Calculated properties

Task: estimate the PET-OMat-S (machine-learned potential) result for IrNiRuTi (P4mm, #99).
Answer: c11 177.8 GPa, c12 246.5 GPa, c13 215.8 GPa, c33 304.8 GPa and c44 98.12 GPa

Q: What does SCAN give for Zr₂CaBaO₆ (P4/mmm, #123) (keeping the SrCaZr₂O₆ lattice)?
A: The CBM effective mass is 0.51 m_0.

Q: What does PBE give for HfSrO₃ (P4/mbm, #127) (-3% isotropic strain within the (110) plane)?
A: The volume is 13.3 A^3/atom.

Q: What does PET-OMat-S+D3(BJ) (machine-learned potential) give for alpha-quartz SiO₂ (+1% isotropic strain within the (0001) plane)?
A: The E(ε) − E(0) is 0.722 meV atom⁻¹ and the average in-plane stress (tensile positive) is 0.910 GPa.